First-principles data

Formula; Case; Theory; Remark; Mean ICOHP of the intact back bonds to Ni, Si before the modification (surface Si bonded to 1 I of the added atoms) [eV]; Mean ICOHP of the intact back bonds to Ni, Si after the modification (surface Si bonded to 1 I of the added atoms) [eV]
(010)-oriented NiSi (Pnma axes, b shortest) with 3.5 iodine atoms per square nanometer adsorbed on its previously bare surface; 1.13 nm² cell; r2SCAN+rVV10; "a rebuilt layer, which a real surface needn't reach; from a provisional projection; the starting surface has a lower form"; -2.38; -2.26